DFT results

| Formula | Space group | Functional | Result |
|---|---|---|---|
| Co2 Dy1 Ge2 | No. 139 | DFT-PBEsol | pressure coefficient of the highest zone-center phonon frequency 3.48 cm⁻¹ per GPa; −∂ln ω/∂ln V of the highest-frequency phonon at Γ 1.62; dω/dP of the highest Raman-active mode 3.48 cm⁻¹ per GPa; lowest mode Grüneisen parameter among Γ-point phonons above 50 cm⁻¹ 1.18; bulk modulus K under hydrostatic loading 145 GPa; ω_max(Γ) without LO-TO splitting 312 1/cm |
| Cu2 Ge2 Y1 | No. 139 | DFT-r2SCAN | pressure coefficient of the highest zone-center phonon frequency 4.46 cm⁻¹ per GPa; −∂ln ω/∂ln V of the highest-frequency phonon at Γ 1.88; dω/dP of the highest Raman-active mode 4.46 cm⁻¹ per GPa; lowest mode Grüneisen parameter among Γ-point phonons above 50 cm⁻¹ 1.87; bulk modulus K under hydrostatic loading 110 GPa; ω_max(Γ) without LO-TO splitting 261 1/cm |
| Ca2Cu3Si5 | Ibam | DFT-r2SCAN | pressure coefficient of the highest zone-center phonon frequency 6.49 cm⁻¹ per GPa; −∂ln ω/∂ln V of the highest-frequency phonon at Γ 1.46; dω/dP of the highest Raman-active mode 6.55 cm⁻¹ per GPa; lowest mode Grüneisen parameter among Γ-point phonons above 50 cm⁻¹ 1.03; bulk modulus K under hydrostatic loading 92 GPa; ω_max(Γ) without LO-TO splitting 408 1/cm |
| C2 Ta1 Th1 | No. 62 | DFT-r2SCAN | pressure coefficient of the highest zone-center phonon frequency 3.89 cm⁻¹ per GPa; −∂ln ω/∂ln V of the highest-frequency phonon at Γ 1.26; dω/dP of the highest Raman-active mode 3.89 cm⁻¹ per GPa; lowest mode Grüneisen parameter among Γ-point phonons above 50 cm⁻¹ 0.81; bulk modulus K under hydrostatic loading 210 GPa |
| ZrGeSb | P4/nmm | DFT-PBEsol | pressure coefficient of the highest zone-center phonon frequency 3.75 cm⁻¹ per GPa; −∂ln ω/∂ln V of the highest-frequency phonon at Γ 1.83; dω/dP of the highest Raman-active mode 3.58 cm⁻¹ per GPa; lowest mode Grüneisen parameter among Γ-point phonons above 50 cm⁻¹ 1.46; bulk modulus K under hydrostatic loading 109 GPa; ω_max(Γ) without LO-TO splitting 224 1/cm |
| Ge1 Sc2 Te4 | No. 12 | r²SCAN+rVV10 | pressure coefficient of the highest zone-center phonon frequency 5.80 cm⁻¹ per GPa; −∂ln ω/∂ln V of the highest-frequency phonon at Γ 0.93; dω/dP of the highest Raman-active mode 5.38 cm⁻¹ per GPa; lowest mode Grüneisen parameter among Γ-point phonons above 50 cm⁻¹ 0.63; bulk modulus K under hydrostatic loading 40 GPa; ω_max(Γ) without LO-TO splitting 248 1/cm |